tetragonal ZrAu₂ (#139) / PBEsol / total magnetic moment per atom 0.00 Bohr magnetons per atom
CuScCl4 (I41/a) / r²SCAN+D4 / total magnetic moment per atom 0.00 Bohr magnetons per atom